First-principles data

Calculations on monoclinic LaYCl3 (C2/m) with HSEsol yield an average volume per atom of 28.0 Å³ per atom.

Calculations on orthorhombic YReB2 (Pnma) with DFT-r2SCAN yield a shear modulus G of 143.2 GPa and a Young's modulus E of 351 GPa.

Calculations on monoclinic Rb2Al2H3 (C2/m) with DFT-HSE06 yield a theoretical energy band gap of 1.02 eV.

With DFT-HSE06, we obtain for LiCuGa2Te4 (I-42m) a theoretical energy band gap of 1.04 eV.

With r²SCAN+rVV10, we obtain for Mg5ZnAs4 (P3m1) a formation energy of -0.68 eV per atom.

With r²SCAN+U+rVV10, we obtain for monoclinic CuNiBr4 (Pc) an energy relative to competing phases of 23 meV/atom.

With DFT-PBE, we obtain for antiperovskite Sc3PbB a density of 5.70 g/cm³, an energy relative to competing phases of -21 meV/atom, an E_coh per atom of 4.84 eV per atom and an electronic density of states at the Fermi level N(E_F) of 0.28 per eV per atom.

Calculations on Mo2GaC MAX phase (P63/mmc) with DFT-r2SCAN yield an incompressibility of 204 GPa.

Calculations on orthorhombic HgAl2CrF8 (Cmmm) with r²SCAN+U yield a density of 4.23 g/cm³ and an energy relative to competing phases of 65 meV/atom.

With DFT-PBE, we obtain for alpha-Cs3Sb2Cl9 (P321) a net magnetic moment μ of 0.00 μ_B/atom.

With DFT-r2SCAN, we obtain for orthorhombic LuU2O6 (Immm) a theoretical energy band gap of 0.00 eV.

With DFT-r2SCAN, we obtain for orthorhombic La2GaSn2 (Pbam) an average volume per atom of 28.8 Å³ per atom.

With PBEsol+DMFT at 600 K, paramagnetic, we obtain for monoclinic Fe2O3 (C2/m) (double counting: following, kelvin: 600) a charge gap of the paramagnetic DMFT solution of 3.9 eV, a maximum persistent local magnetic moment along one axis in the paramagnetic state (DMFT) of 4.7 μ_B and a maximum instantaneous local moment along a single axis (DMFT) of 4.75 μ_B. Experiment gives Fe2O3 (hematite, R-3c) a band gap of 2.2 eV.

With DFT-r2SCAN, we obtain for monoclinic LaAuAs2 (P2_1/m) an average volume per atom of 22.8 Å³ per atom.

With DFT-HSE06, we obtain for tetragonal Na2TiN2 (P4_2/mcm) a formation energy of -0.69 eV per atom.

Calculations on orthorhombic Na2GeN2 (Ibam) with HSEsol yield a theoretical E_g (direct) of 3.14 eV, a density of 3.61 g/cm³ and an energy relative to competing phases of 15 meV/atom.